- Cs2LiVF6 (space group I4/mmm): r2SCAN+rVV10 shear modulus 16 GPa, Young's modulus 42 GPa
- TiNiP (space group Pnma): GGA-PBE shear modulus 100 GPa, Young's modulus 256 GPa
- RhGa3 (space group Cmcm): GGA-PBE shear modulus 39 GPa, Young's modulus 104 GPa
- BaNiP (space group P6_3/mmc): r²SCAN shear modulus 36 GPa, Young's modulus 92 GPa
- Lu3S4 (space group Pm-3m): GGA-PBE shear modulus 53.1 GPa, Young's modulus 132 GPa
- LaPtP (space group P6_3/mmc), no spin: r²SCAN shear modulus 50 GPa, Young's modulus 132 GPa
- Li5Zn2Ge2 (space group P-3m1), no spin: r²SCAN shear modulus 44 GPa, Young's modulus 102 GPa
- LaCuZn (space group Pnma): GGA-PBE shear modulus 17.3 GPa, Young's modulus 47 GPa